crystal & space group & functional & remark & result \\
\hline
NaKSe & P4/nmm & B1WC & - & calculated direct band gap 3.031 eV \\
Hf2NbSn & P4/mmm & DFT-r2SCAN & - & lowest zone-centre optic mode frequency (negative when imaginary) 97.89 cm^-1 \\
Ni2CuIn & P4/mmm & DFT-HSE06 & - & lowest zone-centre optic mode frequency (negative when imaginary) 125.2 cm^-1 \\
In$_2$Pd & I4/mcm & r2SCAN+SOC & doubtful & N(E) within ~0.2 eV of E$_F$ 0.355 states/eV per atom \\